CaSr4O5 (space group C2/m, no. 12)
functional: r2SCAN
crystallographic density D_x: 4.74 g cm⁻³
decomposition energy (negative if stable): 19 meV atom⁻¹
crystal binding energy relative to isolated atoms: 5.35 eV atom⁻¹

Ba3Au4Sb4 (space group Immm)
functional: r2SCAN+rVV10
crystallographic density D_x: 9.28 g cm⁻³
decomposition energy (negative if stable): 86 meV atom⁻¹
crystal binding energy relative to isolated atoms: 3.81 eV atom⁻¹
density of states at the Fermi energy: 0.17 per eV per atom

Sr2GeO4 (strontium orthogermanate) (space group P2_1/c, no. 14)
functional: r2SCAN
crystallographic density D_x: 4.96 g cm⁻³
decomposition energy (negative if stable): -51 meV atom⁻¹
crystal binding energy relative to isolated atoms: 5.44 eV atom⁻¹

SnCaTeO6 (space group P312, no. 149)
functional: r2SCAN+rVV10
crystallographic density D_x: 5.32 g cm⁻³
decomposition energy (negative if stable): -13 meV atom⁻¹
crystal binding energy relative to isolated atoms: 4.82 eV atom⁻¹

Ca2Cu17 (space group R-3m)
functional: r2SCAN
crystallographic density D_x: 7.50 g cm⁻³
decomposition energy (negative if stable): 12 meV atom⁻¹
crystal binding energy relative to isolated atoms: 3.76 eV atom⁻¹
density of states at the Fermi energy: 0.31 per eV per atom

Cu3Sr2O5 (space group Cmmm, no. 65)
functional: r2SCAN+U
crystallographic density D_x: 5.61 g cm⁻³
decomposition energy (negative if stable): 10 meV atom⁻¹

Y2SiSe (space group I4_1/amd, no. 141)
functional: r2SCAN
crystallographic density D_x: 4.79 g cm⁻³
decomposition energy (negative if stable): 12 meV atom⁻¹
crystal binding energy relative to isolated atoms: 5.39 eV atom⁻¹
density of states at the Fermi energy: 0.13 per eV per atom

Ir2ScBa3O9 (space group P6_3/mmc, no. 194)
functional: r2SCAN
crystallographic density D_x: 7.92 g cm⁻³
decomposition energy (negative if stable): -1 meV atom⁻¹
crystal binding energy relative to isolated atoms: 5.69 eV atom⁻¹
density of states at the Fermi energy: 0.32 per eV per atom

Au5CaLi (space group I-4m2, no. 119)
functional: r2SCAN
crystallographic density D_x: 13.01 g cm⁻³
decomposition energy (negative if stable): -5 meV atom⁻¹
crystal binding energy relative to isolated atoms: 3.49 eV atom⁻¹
density of states at the Fermi energy: 0.33 per eV per atom

rhombohedral neodymium oxyfluoride
functional: vdW-DF3-opt2
crystallographic density D_x: 6.67 g cm⁻³
decomposition energy (negative if stable): -51 meV atom⁻¹
measured: NdOF (phase not stated): density = 6.69 g/cm³

AlAu2 (space group Pnma, no. 62)
functional: r2SCAN
crystallographic density D_x: 14.14 g cm⁻³
decomposition energy (negative if stable): 5 meV atom⁻¹
crystal binding energy relative to isolated atoms: 3.80 eV atom⁻¹
density of states at the Fermi energy: 0.20 per eV per atom

MnTi15Si16 (space group Cm, no. 8)
functional: LDA
crystallographic density D_x: 4.53 g cm⁻³
decomposition energy (negative if stable): 47 meV atom⁻¹
density of states at the Fermi energy: 0.40 per eV per atom

BaFeF5 (space group P212121)
functional: r2SCAN+rVV10
crystallographic density D_x: 4.95 g cm⁻³
decomposition energy (negative if stable): -23 meV atom⁻¹
crystal binding energy relative to isolated atoms: 5.04 eV atom⁻¹
measured: BaFeF5 (phase not stated): density = 4.52 g/cm³ (tetragonal, calculated from X-ray cell, X-ray density)

TiCu3LiTe4 (space group P-43m, no. 215)
functional: r2SCAN
crystallographic density D_x: 5.56 g cm⁻³
decomposition energy (negative if stable): -4 meV atom⁻¹
crystal binding energy relative to isolated atoms: 3.55 eV atom⁻¹

Mo15Rb3Se17 (space group P6_3/m, no. 176)
functional: r2SCAN
crystallographic density D_x: 5.95 g cm⁻³
decomposition energy (negative if stable): 7 meV atom⁻¹
crystal binding energy relative to isolated atoms: 4.47 eV atom⁻¹
density of states at the Fermi energy: 0.29 per eV per atom

Pt2NiGe (space group Immm), no spin
functional: r2SCAN
crystallographic density D_x: 15.57 g cm⁻³
crystal binding energy relative to isolated atoms: 5.19 eV atom⁻¹
density of states at the Fermi energy: 0.495 per eV per atom